BiSnIn (I4mm, no. 107) by PET-OMat-S (machine-learned potential) → mean atomic volume 29.5 Å3/atom
Co2La (P6/mmm, no. 191) by DFT (r2SCAN) (remark: doubtful) → mean atomic volume 19.7 Å3/atom
InZn3Mg6Ca4 (P1, no. 1) by DFT (r2SCAN) → mean atomic volume 25.0 Å3/atom
Si3Ge (Fmm2, no. 42) by PET-MAD-S 1.6 (machine-learned potential) → mean atomic volume 21.9 Å3/atom
RhAuO2 (P63/mmc, no. 194) by MACE-MPA-0 (machine-learned potential) → mean atomic volume 13.1 Å3/atom
Pd6La2B (P-3m1, no. 164) by SevenNet-0 (machine-learned potential) → mean atomic volume 18.1 Å3/atom
HfTiMo2W2O18 (I4mm) by DFT-PBEsol → mean atomic volume 14.4 Å3/atom
Sn4Ag (Ccce, no. 68) by MACE-MPA-0 (machine-learned potential) → mean atomic volume 26.4 Å3/atom
HgNaCsTe2 (I-4m2, no. 119) by DFT-PBEsol → mean atomic volume 34.7 Å3/atom
Zn4Pd3AgBa2 (C222, no. 21) by SevenNet-0 (machine-learned potential) → mean atomic volume 22.6 Å3/atom
V5Ti (P2/m, no. 10) by DFT (r2SCAN) → mean atomic volume 13.9 Å3/atom
CuMg3CaSe5 (Imm2, no. 44) by DFT-PBEsol → mean atomic volume 20.5 Å3/atom
Bi3Sc5SbTe (Cm, no. 8) by DFT-PBEsol → mean atomic volume 25.4 Å3/atom
NbTa3C2N2 (P-6m2, no. 187) by DFT (r2SCAN) → mean atomic volume 11.1 Å3/atom
Zr3Hf5N4 (Cm, no. 8) by DFT (r2SCAN) → mean atomic volume 15.8 Å3/atom
Li2Rb2STe (P4mm, no. 99) by DFT-PBEsol → mean atomic volume 27.1 Å3/atom
In2PdZr (P4/mmm, no. 123) by r2SCAN+D3(BJ) → mean atomic volume 19.3 Å3/atom
NbK3Se2Te2 (Fmm2, no. 42) by DFT (r2SCAN) → mean atomic volume 36.5 Å3/atom
TaAu5 (Amm2) by DFT (r2SCAN) → mean atomic volume 17.4 Å3/atom
InAlS3 (Cmc21) by HSE06+D3 → mean atomic volume 22.5 Å3/atom
NiCo3La4O10 (P-1, no. 2) by DFT (r2SCAN) → mean atomic volume 12.8 Å3/atom
In2Ir (I4/mcm, no. 140) by PET-OMat-S (machine-learned potential) → mean atomic volume 20.9 Å3/atom
Zn3LiIr2Mg2 (C222, no. 21) by TM → mean atomic volume 14.1 Å3/atom
Sc6SeS5 (C2/m, no. 12) by SevenNet-l3i5 (machine-learned potential) → mean atomic volume 18.2 Å3/atom